r²SCAN on HSE06 geometries gives the selenium–vacancy complex (Se_P–V_P) in InP (charge +1, spin 1/2, about C1 symmetry, nucleus: P with 4 In at 2.55 to 2.56 Å, 2.56 Å from the atom with the most spin) (remark: this charge is never the stable one; the isotropic part lacks core polarization) an isotropic ³¹P hyperfine coupling a of 112 MHz and an axial ³¹P hyperfine coupling b (A∥ = a + 2b) of 16.1 MHz.